{"compound": "(2×2) phase of fcc-site O on Ir(111) at 1/4 ML coverage", "system": "C atom (bonded to 3 F and C; one of 2 alike) of intact adsorbed hexafluoroacetylacetone (enol), at a coverage of 0.98/nm²", "method": "r²SCAN ΔSCF on r²SCAN+rVV10 geometries", "remark": "its lab check passed, but had no case like this; a bond of the surface opens", "binding energy of the C 1s photoemission line (zero at the Fermi level, calibrated using one measured line) [eV]": 291.46}
{"compound": "amorphous Ga2O3", "system": "H atom (of a hydroxyl; nearest O at 0.983 and 1.92 Å; its O has Ga at 1.88 Å (which has 4 O), Ga at 1.99 Å (5 O)) at interstitial H (charge +1; as a hydroxyl; nearest metals Ga at 2.4 Å, Ga at 2.5 Å, Ga at 2.7 Å, Ga at 3.1 Å and Ga at 3.3 Å)", "method": "r²SCAN", "remark": "such values missed their lab check, which had only other elements; a learned potential made the glass; includes a lasting rearrangement of the glass", "C_Q (e²qQ/h) of ²H [MHz]": 0.237, "quadrupole asymmetry parameter η": 0.10}
{"compound": "wet-chemical oxidation of SiGe by aqueous peracetic acid as modeled at the Ge-H bond of the GeH(SiH₃)₂-H cluster", "system": "one-step oxidation, [etchant] = 1 M, 3 extra explicit H2O", "method": "B3LYP-D4/C-PCM", "remark": "this method missed its lab check; B3LYP-D4 and ωB97M-V disagree, so the saddle may be misplaced; ωB97M-V's barriers for Ge and SiGe are far above those from measured etch rates", "Gibbs free energy increase at 25 °C between the two points that define the ωB97M-V barrier [kJ/mol]": 91.3}
{"compound": "gas-phase dissociative ionization e⁻ + BF3(NCMe) → BF3 + MeCN⁺ + 2 e⁻", "system": "NCMe: acetonitrile", "method": "CCSD(T)//ωB97X-D3(BJ)", "remark": "not checked against measurements", "thermodynamic threshold (T = 0 K) [eV]": 12.43}
{"compound": "Al (aluminum)", "space_group": "Fm3̄m, cubic", "system": "self-supporting film (orientation (111), thickness 1.15 nm), 5 atomic planes, ordered array of 7.3 F adatoms per nm² on the upper surface", "method": "RPBE on rescaled r²SCAN geometries", "remark": "this method missed its lab check on elements' work functions", "electron work function W, mean of the top and bottom sides [eV]": 4.25}
{"compound": "bare TiN(100)", "system": "reaction SiMe3(NMe2) → SiMe3* + NMe2* (dissociative adsorption), 1.16 nm² cell", "method": "r²SCAN+rVV10", "remark": "not checked against measurements; its electronic state is in doubt", "adsorption energy prior to reaction, negative for binding [eV]": -1.21}
{"compound": "bare IrO2(110)", "system": "etch step CF4(g) → CF3 (on 1 Ir and 1 O) + F (on 1 Ir) (CF4 breaking its C-F bond), 1.20 nm² cell", "method": "transition-state theory on RPBE//r²SCAN+rVV10", "remark": "not checked against measurements; a structure isn't fully relaxed", "log10(rate/s⁻¹) per free site, from the gas at 1 Torr and 25 °C": -27.7, "log10(rate/s⁻¹) per free site, from the gas at 1 Torr and 250 °C": -14.9, "log10(rate/s⁻¹) per free site, from the gas at 1 Torr and 600 °C": -7.9}
{"compound": "monoclinic (P21/c) HfO2 with Ti on 6.25% of the cation sites", "system": "clamped to the polar phase's (111) plane at -1% biaxial strain, in its own lowest orientation, one quasi-random Hf30Ti2O64 cell", "method": "r²SCAN", "remark": "not checked against measurements", "one third of the trace of the static dielectric tensor at fixed strain": 23.2, "strain-clamped static permittivity along the film normal, long axis at ~55° and twofold axis at ~55° to the normal, normal within its acute angle": 20.7, "direction-averaged optical permittivity": 4.64, "minimum principal static dielectric constant (clamped, constant strain)": 15.7, "intermediate principal value of the clamped static dielectric tensor": 22.7, "highest principal static relative permittivity at constant strain": 31.1}
{"compound": "Sn(NMe2)4 adsorbed on Ru(0001), with a full layer of H in fcc hollows", "system": "coverage 0.99 per nm², reacted: split into SnC6H18N3 (on Ru) and C2H7N (with H from the surface, unbound), 1 Sn-N bond opened", "method": "vdW-DF2", "remark": "not checked against measurements; other products may be lower", "energy of reactive adsorption from the gas phase, negative for exothermic adsorption [eV]": -1.95}
{"compound": "the gas-phase ligand exchange MoOCl3 + Si2H6 → MoH(O)Cl2 + SiH3SiH2Cl", "method": "ωB97M-V//ωB97X-D3(BJ)", "remark": "not checked against measurements", "298 K activation enthalpy for the doublet channel measured from the separated-reactant asymptote [kJ/mol]": 51.0}
{"compound": "bare W(110)", "system": "tris(dimethylamino)silane adsorbed on a full inhibitor layer of (dimethylamino)trimethylsilane (bound by SiMe3(NMe2) → SiC5H14N* + ½ H2; 2.0 per nm²), less one molecule per cell,, 1.48 nm² cell", "method": "rev-vdW-DF2//r²SCAN+rVV10", "remark": "not checked against measurements", "molecular adsorption energy (negative if bound) [eV]": -1.18}
{"compound": "a free-standing (101) film of 8 cation layers cut from polar orthorhombic (Pca21) ZrO2", "system": "polar axis c, with 1 × (O replaced by 2 Cl) on each face per 37 Å² cell, faces named by its polarization as cut", "method": "r²SCAN+rVV10", "remark": "not checked against measurements; the film left that phase as it relaxed, and what it became depends on the search", "layer-averaged cation Bader charge (cation layer 7, numbered from the positive face of the polarisation) [e]": 2.66, "layer-averaged cation Bader charge (cation layer 8, numbered from the positive face of the polarisation) [e]": 2.61}
{"compound": "Al(iPr-amd)(CH3) adsorbed on Cu(111)", "system": "iPr-amd: N,N'-diisopropylacetamidinate", "method": "rev-vdW-DF2", "remark": "this method missed its lab check", "formation energy w.r.t. Al(s) + CH₄(g) + NH₃(g) + H₂(g) [eV]": 4.84}
{"compound": "polar Pca2₁ phase of HfO₂ with 3.12 cat.% Ca and compensating vacancies on 1.56% of O sites", "system": "ε_biax = -1%, (001) film, one Hf₃₁CaO₆₃ SQS, monodomain, axes: 1 long, 3 along P (P = 0 in fluorite)", "method": "r²SCAN+rVV10", "remark": "not checked against measurements", "effective piezoelectric coefficient d33,f of a clamped film along the film normal [pm/V]": -2.49}
{"compound": "Ti replacing Al at the (112)[11̄0] STGB in θ-CuAl₂", "system": "one solute per 0.83 nm² of GB, occupying the Al site that is most compressed", "method": "r²SCAN", "remark": "not checked against measurements", "bulk-to-segregation-site energy difference for the solute, substitutional in bulk CuAl₂ as reference (negative = exothermic segregation) [eV]": 0.31}
{"compound": "InGaZnO₄ in the amorphous phase", "system": "O atom (bonded to 2 In and 2 Zn; 3.67 Å from the defect) at interstitial H (charge -1; as H on metal; nearest metals Zn at 1.7 Å, In at 1.8 Å, Zn at 2.8 Å, In at 2.8 Å and Ga at 2.9 Å)", "method": "r²SCAN", "remark": "such values missed their lab check; a learned potential made the glass; usually not the lowest form at this charge", "C_Q (e²qQ/h) of ¹⁷O [MHz]": -3.06, "quadrupole asymmetry parameter η": 0.65}